Computed values

- a free-standing (001) film of 6 cation layers cut from polar orthorhombic (Pca21) Hf0.5Zr0.5O2, polar axis c, Hf and Zr in alternate planes, 1×2 cell, with 2 × (OH⁻ added on the positive face and H⁺ added on the negative face), doped with 1 La for Hf and 1 F for O per 53 Å² cell, dopants in the outermost cation layer at the polarization's positive face: r2SCAN+rVV10 (remark: not checked against measurements) E_sol, La from hexagonal La2O3 and HF, monoclinic HfO2 and H2O given off -2.397 eV per La
- bare wurtzite ZnO(10-10), ordered monolayer of the phosphonic acid C12H24F3O3P (R-PO(OH)2 → RPO3H* + H*, R = 12,12,12-trifluorododecyl, H* on a surface anion), 2.98 molecules per nm², 1 per cell: rev-vdW-DF2 (remark: not checked against measurements) SAM formation energy per molecule vs the unfunctionalized surface and gas-phase precursor (negative if exothermic) -4.12 eV, area-normalised energy of reaction between the uncoated substrate and the vapour (negative when exothermic) -12.3 eV/nm²
- zincblende ZnSe, C substituting for Se (CSe), charge -2, no free-carrier scattering, 1e20 defects/cm³: r2SCAN + T-matrix and Boltzmann transport (remark: this method missed its lab check on dopants that give free carriers; the defect's scattering is probably a little low) average inverse relaxation time for phonon-defect scattering at 0.5 THz 0.043 ns⁻¹, average inverse relaxation time for phonon-defect scattering at 1 THz 0.74 ns⁻¹, average inverse relaxation time for phonon-defect scattering at 1.5 THz 5.3 ns⁻¹, average inverse relaxation time for phonon-defect scattering at 2 THz 52 ns⁻¹, average inverse relaxation time for phonon-defect scattering at 3 THz 110 ns⁻¹
- diamond cubic Si in Fd-3m, Au–vacancy defect pair (AuSi–VSi), in its lowest form at each charge: HSE06 V_rel (q = -1, E_F = VBM) -32.9 Å³, trace of the relaxation volume tensor for q = -1, E_F at the CBM -30.1 Å³, biaxial strain coefficient of the formation energy ((001) plane, tensile strain positive) in charge state -1, Fermi energy at the valence-band maximum 253 meV/%, rate of change of the formation energy with uniaxial-stress tensile strain along [110], q = -1, Fermi energy at the valence band edge, lowest value over orientations 54 meV/%, max. dE_f/dε over orientations (uniaxial stress ∥ [110], tensile ε > 0, q = -1, E_F = E_VBM) 182 meV/%
- a-In–Ga–Zn–O with cation ratio In:Ga:Zn = 4:2:3, O atom (of a hydroxyl; neighbours Zn at 2.10 Å (which has 4 O), In at 2.16 Å (6 O), In at 2.25 Å (6 O); H at 0.989 Å; 0.99 Å from the defect) at interstitial H (charge +1; as a hydroxyl; nearest metals Zn at 2.4 Å, Zn at 2.5 Å, Ga at 2.6 Å, In at 2.7 Å and In at 2.8 Å): r2SCAN with a full core hole (remark: such values missed their lab check; a learned potential made the glass) E_onset(with defect) − E_onset(without defect) for the same atom's O K-edge absorption 1.69 eV, centre-of-gravity shift of the O K-edge absorption spectrum with respect to the same atom in the defect-free cell 1.19 eV
- the aqueous reaction H3PO4 + Hf(OH)3(NHHf(OH)3) → P(O)(OH)2(OHf(OH)3) + Hf(OH)3(NH2), undissociated molecules at 1 mol/L in pure water, no explicit solvent: DLPNO-CCSD(T)/CBS//B3LYP-D4 plus ωB97M-V/SMD solvation (remark: checked against only a few measurements) ΔG of reaction (25 °C) -86.6 kJ mol⁻¹
- amorphous Ga-Zn mixed oxide with a molar Ga-to-Zn ratio of 1:2, O atom (neighbours Ga at 1.85 Å (which has 4 O), Zn at 1.94 Å (4 O), Zn at 1.94 Å (4 O), Zn at 2.32 Å (3 O); 2.58 Å from the defect) at an O vacancy holding one H (charge -1; as H on metal; the missing O was bonded to 1 Ga and 2 Zn; nearest metals Zn at 1.5 Å, Ga at 1.6 Å, Zn at 1.9 Å, Ga at 3.2 Å and Zn at 3.2 Å): r²SCAN (remark: not checked against measurements; a learned potential made the glass; metals trap two of the electrons, and in HSE06 such forms are almost never as stable as charge +1; without the cell's charged background, about 0.2 eV higher per unit of positive charge; with the core hole its sign may differ) initial-state oxygen 1s core-electron binding energy minus its mean value in the film without defects 0.00 eV, change in the atom's initial-state O 1s binding energy on introducing the defect -0.44 eV
- bare NiAl(110), ordered monolayer of the carboxylic acid C7H6O2 (R-COOH → RCOO* + ½ H2, R = phenyl), 3.46 molecules per nm², 2 per cell: optB88-vdW on rev-vdW-DF2 geometries (remark: this kind of calculation missed its lab check; such changes were mostly too negative; noisy by about 0.05 eV) Φ_coated − Φ_uncoated -1.85 eV
- SH/H-terminated Ge(100)-(2×1), one SH and one H per dimer, with the SH groups all on one side of the row, etch step (*Ge)2(*GeH)Ge(SH) + HCl(g) → (*Ge)(*GeH)GeCl(SH) + *GeH (HCl breaking the Ge-Ge back bond), at a site where one Ge atom starts bonded to S at 2.26, Ge at 2.45, Ge at 2.46, Ge at 2.50 Å, 1.28 nm² cell: transition-state theory on r2SCAN+rVV10 (remark: this method missed its lab check on barriers; a lower path may exist) log10 of the reaction rate per free site (s⁻¹) from the gas at 1 Torr and 25 °C -13.7, log10 of the reaction rate per free site (s⁻¹) from the gas at 1 Torr and 250 °C -6.6, log10 of the reaction rate per free site (s⁻¹) from the gas at 1 Torr and 600 °C -2.7, log10 of the rate coefficient in s⁻¹ for crossing the activation barrier from the adsorbed state, 25 °C -8.5, log10 of the rate coefficient in s⁻¹ for crossing the activation barrier from the adsorbed state, 250 °C 0.7, log10 of the rate coefficient in s⁻¹ for crossing the activation barrier from the adsorbed state, 600 °C 5.6
- orthorhombic RhSi in Pnma, S hopping between interstitial positions, on the way S takes a site of Si and pushes that atom out, in the fastest direction, along [010], under 1 bar of S2, as if the solution stayed dilute and no compound formed: r2SCAN + harmonic transition-state theory (remark: not checked against measurements) log10 permeability in atoms/(m·s) at 100 °C -42.5, log10 permeability in atoms/(m·s) at 400 °C -15.8, log10 permeability in atoms/(m·s) at 800 °C -3.4
- H2O adsorbed on Rh(100): detailed balance with unit sticking on RPBE//rev-vdW-DF2 (remark: the same calculation in rev-vdW-DF2 missed its lab check on binding energies) lg(k_des/s⁻¹) at T = 200 °C 14.0, lg(k_des/s⁻¹) at T = 300 °C 14.0, lg(k_des/s⁻¹) at T = 400 °C 14.0
- HfO2 (monoclinic, (001) orientation) on SiO2 (amorphous), O atom (bonded to 2 Hf at 1.92 to 2.39 Å and 1 Y at 2.23 Å; bonded to the added Y; 0.8 Å into the monoclinic HfO2 from the interface) at Y on Hf's site (charge -1; 0.9 Å into the monoclinic HfO2 from the interface) in a stack: HSE06 ΔSCF (remark: atoms' shifts narrowly missed their lab check; one small model of the interface) O 1s BE shift vs. the same atom without the defect -0.47 eV
- interstitial O at the interface between SiO2 and Si0.75Ge0.25(001) strained to the Si lattice, 0.1 Å into the Si0.75Ge0.25 from interface 1, bonded to 2 Si at charge 0, bonded to 2 Si at charge -2: HISS (remark: one site in one model; one charge is only metastable; its rebonding leaves an atom further out short of a bond; the same calculation in HSE06 missed its lab check) E(0/-1) − E_V, with E_V of Si0.75Ge0.25 3.88 eV, E(0/-2) − E_V, with E_V of Si0.75Ge0.25 2.51 eV
- decomposition of adsorbed CHC(O)CCO to adsorbed CHC(C)O and adsorbed CO on the Ir(100) surface: harmonic transition-state theory on r2SCAN+rVV10//rev-vdW-DF2 (remark: the same calculation in rev-vdW-DF2 missed its lab check on barriers) log10 of the rate constant of the forward reaction in s⁻¹ at 200 °C 9.5, log10 of the rate constant of the forward reaction in s⁻¹ at 300 °C 10.2, log10 of the rate constant of the forward reaction in s⁻¹ at 400 °C 10.7, log10 of the reverse reaction rate per site in s⁻¹ at unit coverages and 300 °C 1.2
- bare TiN (100) substrate, Cl atom (bonded to W, and to Ti of the surface; Cl-W 2.56 Å, Cl-surface Ti 2.45 Å) of intact adsorbed WOCl4, coverage 0.86 per nm²: r2SCAN+rVV10 height h above the top non-H atom of the adsorbate-free slab 2.4 Å
- Σ7(321)[-111] symmetric tilt GB of CsCl-type RuAl with Co replacing Ru, 1.0 solute atoms per nm²: LDA + Landauer transport (remark: the same calculation in r2SCAN missed its lab check on pure metals' clean boundaries; what a magnetic solute adds depends strongly on the functional; the functionals differ on the solute's moment; may not be converged; its magnetic state is unsure) spin-up channel area-specific resistance 1.91 fΩ m², specific resistance of the spin-down channel 1.91 fΩ m²
- protonolysis reaction In(CH3)2(OH)(g) + H2O(g) → In(CH3)(OH)2(g) + CH4(g): ωB97X-D3(BJ) ΔS‡ (298 K, 1 bar, singlet path, vs. separated reactants) -149.2 J/(mol K), ZPE correction to the singlet barrier height measured from the isolated reactants -2.6 kJ mol⁻¹
- product complex of the gas-phase abstraction Ir(Me-amd)(CO)2 + NH2 → Ir(CH3NC(CH3)NCH2)(CO)2 + NH3, doublet; Me-amd: N,N'-dimethylacetamidinate: PW6B95-D3(BJ)//ωB97X-D3(BJ) (remark: not checked against measurements) ΔH_298 with respect to the isolated reactants -102.5 kJ mol⁻¹
- amorphous SiO2 surface bearing 1.4 free OH groups per square nanometer, etch step (*O)3SiF + HF(g) + NH3(g) → (*O)2SiF2 + *OH + NH3(g) (HF breaking the Si-O back bond, with NH3 as the proton's relay), at the Si that starts bonded to F at 1.58, O at 1.62, O at 1.64 and O at 1.66 Å, whose 1.66 Å bond breaks, 1.45 nm² cell: HSE06-D3(BJ)//r2SCAN+rVV10 with a ωB97M-V cluster correction (remark: not checked against measurements; one patch of a glass that a learned potential made; one site of one small amorphous model; other bonds change too; the surface is metastable, as it has a lower form) relative energy of the separated products (separated reactants = 0) -1.89 eV, desorption energy E_des of the volatile product 0.53 eV
- α-Al2O3 in R-3c, C–vacancy defect pair (CAl–VO), net spin 0 μB at charge +1 and 1 μB at charge 0, in a metastable form at charge +1: r2SCAN + one-dimensional multiphonon theory with HSE06 coupling (remark: it has rearranged away from the named sites; one charge is never the lowest (negative U); other routes probably dominate; depends on where the coupling is taken; such values missed their lab check badly, and real capture can be far faster) electron capture cross-section σ_n at 300 K via direct multiphonon emission, defect charge q = +1 before capture 2.5e-20 cm²
- h-BN in P63/mmc, C substituting for B (CB), net spin 0 μB at charge +1 and 1 μB at charge 0: r²SCAN (remark: such energies were too low in their lab check) vertical transition energy for radiative electron capture, initial charge state +1 1.32 eV, optical ionization energy (vertical) for electron detrapping from charge 0 2.29 eV, vertical emission energy for radiative hole capture at charge state 0 2.49 eV, E_abs for hole photoemission to the valence band from q = +1 (vertical) 3.47 eV
- O_i in a-In-Ga-Zn-O (In:Ga:Zn = 1:3:2): HSE06 (relaxed in HSE06) (remark: a learned potential made the glass; not checked against measurements, and a related check on crystals missed) standard deviation of the (0/-1) charge transition level over sites 0.28 eV, standard deviation σ of the site-resolved (0/-1) charge-state transition levels referenced to the valence-band maximum 0.31 eV, standard deviation σ of the site-resolved (-1/-2) charge-state transition levels referenced to the valence-band maximum 0.27 eV
- orthorhombic HfO2 in Pca21, O–O defect pair (O_{i}–O_{i}), charge 0, at a 3-fold site of O, C1 symmetry, local vibrational mode: the 2nd highest of 2, mainly a stretch of O-O: PBEsol at r2SCAN's lattice (remark: its lab check passed, but had no case like this) harmonic vibrational frequency 894 cm^-1
- amorphous In-Ga-Zn oxide (In:Ga:Zn = 3:2:1), O atom (bonded to 2 In and 1 Ga; 2.56 Å from the defect) at an O vacancy (charge +2; the missing O was bonded to 1 In, 2 Ga and 1 Zn; nearest metals Zn at 2.4 Å, Ga at 2.5 Å, In at 2.8 Å, Ga at 2.9 Å and Ga at 3.5 Å): r²SCAN (remark: such values missed their lab check; a learned potential made the glass) ¹⁷O C_Q 5.59 MHz, electric field gradient asymmetry parameter 0.81